binary-encounter-Bethe (BEB) theory on G0W0 levels//ωB97X-D3(BJ) gives gaseous MgH(OMe) (name: hydrido(methoxo)magnesium) (remark: not checked against measurements) a total electron-impact ionization cross section at 10 eV of 0.0156 Å², a total electron-impact ionization cross section at 12 eV of 0.656 Å², a total electron-impact ionization cross section at 15 eV of 1.77 Å², a total electron-impact ionization cross section at 20 eV of 3.80 Å², a total electron-impact ionization cross section at 30 eV of 6.33 Å² and a total electron-impact ionization cross section at 50 eV of 8.16 Å². binary-encounter-Bethe (BEB) theory on G0W0 levels//ωB97X-D3(BJ) predicts that gaseous MoO2H(iPr-amd) (name: (N,N'-diisopropylacetamidinato)hydridodioxomolybdenum) (remark: not checked against measurements) has a total electron-impact ionization cross section at 10 eV of 0.172 Å², a total electron-impact ionization cross section at 12 eV of 0.890 Å², a total electron-impact ionization cross section at 15 eV of 4.02 Å², a total electron-impact ionization cross section at 20 eV of 11.5 Å², a total electron-impact ionization cross section at 30 eV of 22.5 Å² and a total electron-impact ionization cross section at 50 eV of 31.9 Å². binary-encounter-Bethe (BEB) theory on G0W0 levels//ωB97X-D3(BJ) predicts that gaseous IrO2I2 (name: diiododioxoiridium) (remark: not checked against measurements) has a total electron-impact ionization cross section at 10 eV of 0.107 Å², a total electron-impact ionization cross section at 12 eV of 1.27 Å², a total electron-impact ionization cross section at 15 eV of 3.86 Å², a total electron-impact ionization cross section at 20 eV of 8.15 Å², a total electron-impact ionization cross section at 30 eV of 13.7 Å² and a total electron-impact ionization cross section at 50 eV of 17.7 Å². binary-encounter-Bethe (BEB) theory on G0W0 levels//ωB97X-D3(BJ) predicts that gaseous AlH(OMe) (name: hydrido(methoxo)aluminium) (remark: not checked against measurements) has a total electron-impact ionization cross section at 10 eV of 0.339 Å², a total electron-impact ionization cross section at 12 eV of 0.767 Å², a total electron-impact ionization cross section at 15 eV of 1.85 Å², a total electron-impact ionization cross section at 20 eV of 3.81 Å², a total electron-impact ionization cross section at 30 eV of 6.39 Å² and a total electron-impact ionization cross section at 50 eV of 8.29 Å². binary-encounter-Bethe (BEB) theory on G0W0 levels//ωB97X-D3(BJ) gives gaseous FeI2 (name: iron diiodide) (remark: not checked against measurements) a total electron-impact ionization cross section at 10 eV of 0.0257 Å², a total electron-impact ionization cross section at 12 eV of 1.60 Å², a total electron-impact ionization cross section at 15 eV of 4.39 Å², a total electron-impact ionization cross section at 20 eV of 7.92 Å², a total electron-impact ionization cross section at 30 eV of 12.0 Å² and a total electron-impact ionization cross section at 50 eV of 14.2 Å². binary-encounter-Bethe (BEB) theory on G0W0 levels//ωB97X-D3(BJ) predicts that gaseous IrCl2(OH) (name: dichloro(hydroxo)iridium) (remark: not checked against measurements; a ground state's spin is unsure) has a total electron-impact ionization cross section at 10 eV of 0.203 Å², a total electron-impact ionization cross section at 12 eV of 0.901 Å², a total electron-impact ionization cross section at 15 eV of 2.74 Å², a total electron-impact ionization cross section at 20 eV of 6.28 Å², a total electron-impact ionization cross section at 30 eV of 10.9 Å² and a total electron-impact ionization cross section at 50 eV of 14.6 Å². binary-encounter-Bethe (BEB) theory on G0W0 levels//ωB97X-D3(BJ) predicts that gaseous RuO(OH)2 (name: dihydroxooxoruthenium) (remark: not checked against measurements; a ground state's spin is unsure) has a total electron-impact ionization cross section at 10 eV of 0.0222 Å², a total electron-impact ionization cross section at 12 eV of 0.325 Å², a total electron-impact ionization cross section at 15 eV of 1.41 Å², a total electron-impact ionization cross section at 20 eV of 3.68 Å², a total electron-impact ionization cross section at 30 eV of 6.91 Å² and a total electron-impact ionization cross section at 50 eV of 9.92 Å². binary-encounter-Bethe (BEB) theory on Hartree-Fock orbitals with an ωB97M-V threshold predicts that gaseous V(O)Et3 (name: triethyloxovanadium) (remark: not checked against measurements) has a total electron-impact ionization cross section at 10 eV of 0.143 Å², a total electron-impact ionization cross section at 12 eV of 0.743 Å², a total electron-impact ionization cross section at 15 eV of 2.25 Å², a total electron-impact ionization cross section at 20 eV of 6.75 Å², a total electron-impact ionization cross section at 30 eV of 13.6 Å² and a total electron-impact ionization cross section at 50 eV of 19.6 Å². binary-encounter-Bethe (BEB) theory on G0W0 levels//ωB97X-D3(BJ) gives gaseous Te(tBu)F (name: (tert-butyl)fluorotellurium) (remark: not checked against measurements) a total electron-impact ionization cross section at 10 eV of 0.557 Å², a total electron-impact ionization cross section at 12 eV of 1.35 Å², a total electron-impact ionization cross section at 15 eV of 3.03 Å², a total electron-impact ionization cross section at 20 eV of 6.89 Å², a total electron-impact ionization cross section at 30 eV of 12.5 Å² and a total electron-impact ionization cross section at 50 eV of 16.8 Å². binary-encounter-Bethe (BEB) theory on Hartree-Fock orbitals with an ωB97M-V threshold predicts that gaseous Hf(SiCl3)(NMe2)3 (name: tris(dimethylamido)(trichlorosilyl)hafnium) (remark: not checked against measurements) has a total electron-impact ionization cross section at 10 eV of 0.616 Å², a total electron-impact ionization cross section at 12 eV of 1.94 Å², a total electron-impact ionization cross section at 15 eV of 5.50 Å², a total electron-impact ionization cross section at 20 eV of 13.9 Å², a total electron-impact ionization cross section at 30 eV of 26.3 Å² and a total electron-impact ionization cross section at 50 eV of 36.6 Å². binary-encounter-Bethe (BEB) theory on Hartree-Fock orbitals with an ωB97M-V threshold gives gaseous TiCl3(Me-amd) (name: trichloro(N,N'-dimethylacetamidinato)titanium) (remark: not checked against measurements) a total electron-impact ionization cross section at 10 eV of 0.182 Å², a total electron-impact ionization cross section at 12 eV of 0.567 Å², a total electron-impact ionization cross section at 15 eV of 2.86 Å², a total electron-impact ionization cross section at 20 eV of 8.32 Å², a total electron-impact ionization cross section at 30 eV of 16.5 Å² and a total electron-impact ionization cross section at 50 eV of 23.5 Å². binary-encounter-Bethe (BEB) theory on G0W0 levels//ωB97X-D3(BJ) gives gaseous Hf(OMe)4(py) (name: tetramethoxo(pyridine)hafnium) (remark: not checked against measurements) a total electron-impact ionization cross section at 10 eV of 0.191 Å², a total electron-impact ionization cross section at 12 eV of 2.08 Å², a total electron-impact ionization cross section at 15 eV of 5.58 Å², a total electron-impact ionization cross section at 20 eV of 13.7 Å², a total electron-impact ionization cross section at 30 eV of 25.6 Å² and a total electron-impact ionization cross section at 50 eV of 35.8 Å².